Simulation summary

- monoclinic IGZO [P2/m], Tc replacing Ga, Ga and Zn ordered in rows, charge +1, spin 3/2, about Cs symmetry, nucleus: O with 1 Tc at 1.89 Å and 2 Zn at 2.02 Å, 1.89 Å from the atom with the most spin: r2SCAN on HSE06 geometries (remark: in a test radical the isotropic part was over 25% off the all-electron value) isotropic ¹⁷O HFCC -7.25 MHz, A_dip(¹⁷O) (A∥ = A_iso + 2A_dip) 5.32 MHz
- baddeleyite-type HfO2, aluminum-on-hafnium substitution neighboring a niobium-on-hafnium substitution (AlHf–NbHf), charge +1, spin 1/2, about C1 symmetry, nucleus: O with 1 Al at 1.84 Å and 2 Hf at 2.04 to 2.14 Å, 2.65 Å from the atom with the most spin: r2SCAN on HSE06 geometries (remark: a lower, rearranged state exists; in a test radical the isotropic part was over 25% off the all-electron value) isotropic ¹⁷O HFCC -12.4 MHz, A_dip(¹⁷O) (A∥ = A_iso + 2A_dip) -11.2 MHz